Calculations on BaLaF5 (space group #15) with r2SCAN (remark: has imaginary modes) yield a maximum imaginary frequency in the phonon spectrum (given as negative) of -17 cm-1, a max. phonon frequency of 454 cm-1 and a highest zone-center longitudinal optical phonon frequency of 454 cm-1. Calculations on SrGa2GeO6 (space group #15) with r2SCAN (remark: has imaginary modes) yield a maximum imaginary frequency in the phonon spectrum (given as negative) of -36 cm-1, a max. phonon frequency of 930 cm-1 and a highest zone-center longitudinal optical phonon frequency of 930 cm-1. Calculations on H5As3O10 (space group #2) with r2SCAN+rVV10 (remark: has imaginary modes) yield a maximum imaginary frequency in the phonon spectrum (given as negative) of -484 cm-1, a max. phonon frequency of 3528 cm-1 and a highest zone-center longitudinal optical phonon frequency of 3528 cm-1. Calculations on SrTaO2N (space group #46) with r2SCAN (remark: has imaginary modes) yield a maximum imaginary frequency in the phonon spectrum (given as negative) of -125 cm-1, a max. phonon frequency of 1015 cm-1 and a highest zone-center longitudinal optical phonon frequency of 1015 cm-1. With r2SCAN+U, we obtain for SrFe3(CO3)4 (space group R3) (remark: has imaginary modes) a maximum imaginary frequency in the phonon spectrum (given as negative) of -191 cm-1. Calculations on CaY2F8 (space group C2/m) with r2SCAN (remark: has imaginary modes) yield a maximum imaginary frequency in the phonon spectrum (given as negative) of -117 cm-1, a max. phonon frequency of 520 cm-1 and a highest zone-center longitudinal optical phonon frequency of 520 cm-1. Calculations on BaHoFe2O5 (space group #51) with r2SCAN+U (remark: has imaginary modes) yield a maximum imaginary frequency in the phonon spectrum (given as negative) of -80 cm-1, a max. phonon frequency of 686 cm-1 and a highest zone-center longitudinal optical phonon frequency of 665 cm-1. Calculations on NbSbO4 (space group #52) with r2SCAN (remark: has imaginary modes) yield a maximum imaginary frequency in the phonon spectrum (given as negative) of -39 cm-1 and a max. phonon frequency of 917 cm-1. With r2SCAN+rVV10, we obtain for GeSb4S7 (space group #164) (remark: has imaginary modes) a maximum imaginary frequency in the phonon spectrum (given as negative) of -90 cm-1 and a max. phonon frequency of 292 cm-1. With r2SCAN, we obtain for SrZrN2 (space group #166) (remark: has imaginary modes) a maximum imaginary frequency in the phonon spectrum (given as negative) of -27 cm-1 and a max. phonon frequency of 602 cm-1. With r2SCAN+U, we obtain for Ba2SrCo2O6 (space group R-3m) (remark: has imaginary modes) a maximum imaginary frequency in the phonon spectrum (given as negative) of -132 cm-1, a max. phonon frequency of 784 cm-1 and a highest zone-center longitudinal optical phonon frequency of 765 cm-1. Calculations on Ag2AsOF5 (space group #44) with r2SCAN (remark: has imaginary modes) yield a maximum imaginary frequency in the phonon spectrum (given as negative) of -54 cm-1, a max. phonon frequency of 842 cm-1 and a highest zone-center longitudinal optical phonon frequency of 841 cm-1.